Computed values

r2SCAN+rVV10 gives one N2 molecule in LaAlO3 (amorphous) (static structure, most stable location in one simulation box, center-to-nearest-atom distance in undisturbed glass: 1.9 Å, shortest contact: N···O 2.63 Å) (remark: a learned potential made the glass; bonds of the glass change) a Bader charge of the molecule of -0.09 e, a bond length in the molecule of 1.112 Å, a largest displacement of an atom of the glass of 1.73 Å, a strain energy of the glass of 0.84 eV and a strain energy that stays once the gas is removed of 0.73 eV.

r2SCAN+rVV10 gives an isolated slab of 4 cation layers cleaved from bulk rutile GeO2 (P42/mnm) along the (110) plane (2×1 slab, coverage of 2 NH3 per 36 Å² on each face) (remark: not checked against measurements) a surface stress along the cell's 5.75 Å edge (positive if tensile) of -2.51 N/m, a surface stress perpendicular to the cell's 5.75 Å edge (positive if tensile) of -0.37 N/m and a magnitude of the shear surface stress along the cell's 5.75 Å edge of 0.00 N/m.

r2SCAN ΔSCF on r2SCAN+rVV10 geometries predicts that a surface Ta atom (bonded to 2 H and 10 Ta, and to S of the adsorbate; 0.1 Å above the adsorbate-free surface's top heavy atom) beside reacted H2S (split into S (on Ta) and 2 × H (on Ta)) on adsorbate-free Ta (110) facet (at a coverage of 0.81/nm²) (remark: other products may be lower) has a core-level Ta 4f7/2 binding energy (from the Fermi level, calibrated to one measured line) of 22.34 eV, a core-level Ta 4f7/2 binding-energy shift (relative to the substrate's own line) of 0.77 eV, an initial-state part of the Ta 4f7/2 shift (relative to the substrate's own line) of 0.86 eV and a final-state (screening) part of the Ta 4f7/2 shift (relative to the substrate's own line) of -0.09 eV.

r2SCAN+rVV10 gives an adatom of Zn on free-standing monolayer 2H-WSe2 (remark: not checked against measurements) a formation energy when neutral (from hcp Zn) of 1.50 eV.

RPBE//rev-vdW-DF2 gives 1,3-CHD_ads → cyclo[CH2CHCHCHCHCH]_ads + H_ads on the (100) facet of Rh (chd: 1,3-cyclohexadiene) (remark: not checked against measurements) a reaction energy (each species adsorbed separately) of -0.49 eV.

transition-state theory on r2SCAN+rVV10 with PBEsol's prefactor predicts that an isolated Pt adatom at the B-type step (triangular microfacet) on Ti(0001) (remark: this method missed its lab check on barriers; only a scale, as the barrier is under 3 kT) has a rate per path of hopping along the step's foot (400 °C) of 9.3e+10 s⁻¹.

PBEsol on HSE06 geometries gives a Si dangling bond (backed by one Ge, one O and one Si) (charge 0; spin moment 1 μB; 0.4 Å into the Si0.5Ge0.5 from the Si0.5Ge0.5/SiO2 interface at the channel's lower face; nearest its centre are Si at 0.0 Å, O at 1.6 Å and Si at 2.3 Å) in a stack of HfO2/SiO2 on s-Si0.5Ge0.5(001) (pseudomorphic to Si) (remark: atoms' shifts narrowly missed their lab check; one small model of the interface; the alloy is an ordered stand-in) an initial-state Ge 2p binding-energy shift caused by the defect (one atom 3.9 Å from the defect's centre) of 0.00 eV, an initial-state Si 2p binding-energy shift caused by the defect (one atom 3.9 Å from the defect's centre) of 0.00 eV, an initial-state Si 2p binding-energy shift caused by the defect (mean over 2 atoms 4.0 Å from the defect's centre) of -0.01 eV, an initial-state Ge 2p binding-energy shift caused by the defect (one atom 4.0 Å from the defect's centre) of 0.00 eV, an initial-state O 1s binding-energy shift caused by the defect (mean over 2 atoms 4.1 Å from the defect's centre) of 0.01 eV and an initial-state O 1s binding-energy shift caused by the defect (one atom 4.2 Å from the defect's centre) of -0.02 eV.

r2SCAN meta-GGA predicts that the (100) surface of Ni3Si (Pm-3m) (L12 structure, 17.3 Å slab, relaxed in the 1×1 cell, cut between atomic planes 1.73 Å apart, with Ni and Si outermost on one side and Ni on the other, on the side cut with Ni and Si outermost, for the Ni atom 1.78 Å below the outermost atom) (remark: r2SCAN probably overstates the clean faces' magnetism) has an outward displacement from the bulk site of 0.03 Å, a lateral displacement from the bulk site of 0.00 Å, a Bader charge of -0.20 e, a shortest Ni-Si distance of 2.346 Å and an atomic magnetic moment of 0.00 μB.